BaB2GeO6 in R-3, under uniaxial strain of +1.5% in the [0001] direction by r2SCAN meta-GGA -> a-axis length 4.835 Å, c-axis length 17.52 Å, ρ_calc 4.599 g cm⁻³, average nearest-neighbour interatomic distance 1.561 Å, shortest B–neighbor distance in the first coordination shell 1.376 Å, d_max from B to its first coordination shell 1.376 Å
ordered Hg0.75Zn0.25Se in R3m by DFT-LDA (remark: doubtful: it includes the strain energy of another functional's geometry) -> formation enthalpy -0.27 eV/atom
Hf2PtSe3Te3 in Cm by r²SCAN+D3(BJ) -> atomic volume 26.8 Å³/atom
Mg2Cd2HgTe5 in R3m, biaxial ε_∥ = -2.4%, (0001) plane by AM05 -> theoretical min. direct gap 0.769 eV
Ti3MgC in Pm-3m, with the lattice vectors of Ti3AlC by PET-OMAD-S (machine-learned potential) (remark: without LO-TO splitting) -> ω_max(Γ) 696 cm^-1
1T-platinum disulfide, biaxial ε_∥ = -3%, (10-10) plane by SevenNet-l3i5+D3(BJ) (machine-learned potential) -> wavenumber of the lowest-lying optical phonon at the Brillouin zone centre (negative if imaginary) 229.9 cm^-1
Be2Hg2SeS3 in Pm by DFT (PBEsol) -> effective mass of electrons 0.16 m₀
LiO8 in C2, biaxial ε_∥ = -2.4%, (001) plane by r2SCAN meta-GGA -> atomic volume 9.7 Å³/atom